Within PBEsol, tetragonal PbSi9 in I-4, no. 82 (shear strain of +5.4% between the [110] and [001] directions) (remark: doubtful: the gap is so narrow that the bands may be crossed or inverted) is found to have a computed Eg (direct) of 0.711 eV.
MgLa4P4O in P-43m was studied in HSE03, where its computed band gap equals 0.48 eV.
Within PBE, an isolated sheet of GeBi2Te4 (+2% in-plane biaxial strain) (remark: doubtful) is found to have a conduction band minimum below the vacuum level of 5.24 eV.
Ba4HfZr3O12 in Im-3m (+2% biaxial strain in the (001) plane, other dimensions held) was studied in HSE06@PBE, where its computed band gap equals 5.00 eV.
tetragonal ZnFeCoO4 in P4_122, no. 91 was studied in PBE+U, where its magnetization M equals 0.00 μB per atom.
Within PBE+D3(BJ), Ga5Al3Te8 in P3m1 is found to have an effective mass of electrons of 0.31 m_0.
tetragonal Pd8In2Se in P4/mmm, no. 123 was studied in LAK, where its computed band gap equals 0.00 eV.
tetragonal Sc5Ni15B in P4/mmm, no. 123 was studied in PBE, where its volume equals 12.5 Å3/atom.
Within PBE, tetragonal RuCoInAl in P4mm, no. 99 is found to have a density of states within about 0.2 eV of the Fermi energy of 0.734 states/eV per atom and an avg. Fermi velocity vF of 2.960 10⁵ m/s.
Within PBEsol, cubic VGe3 in Pm-3n, no. 223 is found to have a density of states within about 0.2 eV of the Fermi energy of 0.576 states/eV per atom, a spin polarisation near the Fermi level of -37.20 % and a largest local spin magnetic moment μ_spin of 1.413 μB.
Within r2SCAN, GeSiO4 in P-421m is found to have a computed band gap of 3.36 eV.
Within PBEsol, tetragonal In2PAs in P-4m2, no. 115 (under an applied pressure of 4 GPa) (remark: without LO-TO splitting) is found to have a highest phonon wavenumber at q = 0 (without LO–TO splitting) of 325 1/cm.